First-principles data

Crystal, Symmetry, Functional, Remark, Electron band mass [m0]
ordered Sr0.75Ba0.25S, "Cmmm, No. 65", LDA, doubtful, 0.38
Cd2Mg2CsAs3, "P4mm, No. 99", AK13, -, 0.33
MgAsO3, "R-3, No. 148", r²SCAN, -, 0.68
Tl2PdO2, Cmc21, r²SCAN, -, 0.41